GaSc2YC (space group P4/mmm, tetragonal) was studied in DFT (r2SCAN), where its imaginary dielectric function ε2 (interband only) at 0.5 eV equals 23, its imaginary dielectric function ε2 (interband only) at 0.75 eV equals 17, its imaginary dielectric function ε2 (interband only) at 1 eV equals 15, its imaginary dielectric function ε2 (interband only) at 1.25 eV equals 14, its imaginary dielectric function ε2 (interband only) at 1.5 eV equals 14 and its imaginary dielectric function ε2 (interband only) at 2 eV equals 20.